DFT results

bare Pt(111), MoCl5 adsorbed on a full inhibitor layer of acetic acid (bound by AcOH → C2H3O2* + ½ H2; 7.2 per nm²), 1.67 nm² cell by transition-state theory on rev-vdW-DF2//r2SCAN+rVV10 (remark: not checked against measurements; each molecule is taken to wait as the bound ion; the adsorbed precursor is ionized, so this holds only at about one per cell; with estimated vibrations) => Arrhenius activation energy of molecular desorption (400 °C) 1.03 eV, log10 of the rate constant of molecular desorption in s⁻¹ (250 °C) 6.9, log10 of the rate constant of molecular desorption in s⁻¹ (400 °C) 9.2, log10 of the rate constant of molecular desorption in s⁻¹ (550 °C) 10.6